Calculated properties

formula	symmetry	case	functional	remark	net spin on all the N atoms [electrons]	net spin on all the Sb atoms [electrons]	net spin on all the Si atoms [electrons]
β-Si3N4	#176	Sb_{N} center, charge -3, spin 1/2, on the N site with 3 Si at a mean 1.74 Å, about C1 symmetry	HSE06	this charge is never the stable one	0.32	0.25	0.43